{"formula": "In2ZrCl6", "sg": "P-3m1", "xc": "r2SCAN+rVV10", "conduction-band effective mass [m_e]": 0.91}
{"formula": "InScYN3", "sg": "Imm2, #44", "xc": "PBEsol", "conduction-band effective mass [m_e]": 0.38}
{"formula": "LuSr2AsO6", "sg": "C2/m, #12", "xc": "r2SCAN", "conduction-band effective mass [m_e]": 0.41}
{"formula": "Ag4Rb2Fr2TeSe3", "sg": "Cm, #8", "xc": "r2SCAN", "conduction-band effective mass [m_e]": 0.09}
{"formula": "GaAg2BiS4", "sg": "I-4, #82", "xc": "r2SCAN", "remark": "doubtful", "conduction-band effective mass [m_e]": 0.72}
{"formula": "Sr2MgTe3", "sg": "P-3m1", "xc": "TASK", "conduction-band effective mass [m_e]": 0.37}
{"formula": "BiLa3Sc4O12", "sg": "P1, #1", "xc": "r2SCAN", "remark": "doubtful", "conduction-band effective mass [m_e]": 0.85}
{"formula": "GaRaO6I", "sg": "P312, #149", "xc": "r2SCAN", "conduction-band effective mass [m_e]": 0.50}